Simulation summary

formula, space group, case, functional, average isomer shift relative to Ir metal [mm/s]
Y-Zr-Ir compound YZr4Ir5, "P4/mmm, no. 123", 193Ir Mössbauer spectrum, DFT-r2SCAN, 1.45
Ti-Co-Ir compound Ti6Co2Ir, "Immm, no. 71", 193Ir Mössbauer spectrum, DFT-r2SCAN, 2.17
Sr3LaIr8, R3m, 193Ir Mössbauer spectrum, DFT-r2SCAN, 1.19
Mg-Hf-Ir compound MgHf5Ir6, "Immm, no. 71", 193Ir Mössbauer spectrum, DFT-r2SCAN, 0.98
lanthanum nickel iridium arsenide (La2NiIr4As3), "P-4m2, no. 115", 193Ir Mössbauer spectrum, DFT-r2SCAN, -0.37
Mg2Ir5PtB2, P4/mbm, 193Ir Mössbauer spectrum, DFT-r2SCAN, -0.34
magnesium ruthenium iridium boride (Mg2RuIr5B2), "P4/mbm, no. 127", 193Ir Mössbauer spectrum, DFT-r2SCAN, -0.09
La-Mg-Ir-Al compound La2MgIr3Al4, "P-4m2, no. 115", 193Ir Mössbauer spectrum, DFT-r2SCAN, 1.33
Sc-Ir-Ga compound Sc3Ir4Ga, "R-3m, no. 166", 193Ir Mössbauer spectrum, DFT-r2SCAN, 0.33
Ir5Ga2Si, Pbam, 193Ir Mössbauer spectrum, DFT-r2SCAN, -0.92
Ti-Ir-Sn compound TiIrSn, "Cm, no. 8", 193Ir Mössbauer spectrum, DFT-r2SCAN, 0.74
ordered Hf0.75Zr0.25Ir3, "P4/mmm, no. 123", 193Ir Mössbauer spectrum, DFT-r2SCAN, 0.56
CaLa3Ir8, R3m, 193Ir Mössbauer spectrum, DFT-r2SCAN, 1.12
yttrium magnesium iridium silicide (Y2MgIr4Si3), "P-4m2, no. 115", 193Ir Mössbauer spectrum, DFT-r2SCAN, 0.79
Co-Ni-Ir compound CoNiIr4, "Cmc2_1, no. 36", 193Ir Mössbauer spectrum, DFT-r2SCAN, 0.46
La2Ir7, P63/mmc, 193Ir Mössbauer spectrum, DFT-r2SCAN, 0.91
Rh-Ir compound Rh5Ir7, "C2/m, no. 12", 193Ir Mössbauer spectrum, DFT-r2SCAN, 0.32
Co-Rh-Ir compound CoRh2Ir8, "C2/m, no. 12", 193Ir Mössbauer spectrum, DFT-r2SCAN, 0.32
La2Ir3PtAl4, P-4m2, 193Ir Mössbauer spectrum, DFT-r2SCAN, 1.23
titanium iridium zinc boride (Ti2Ir5ZnB2), "P4/mbm, no. 127", 193Ir Mössbauer spectrum, DFT-r2SCAN, -0.11
FeCoIr4, Cmc21, 193Ir Mössbauer spectrum, DFT-r2SCAN, 0.35
U-Ir-Al compound UIrAl, "P-62m, no. 189", 193Ir Mössbauer spectrum, DFT-r2SCAN, 2.07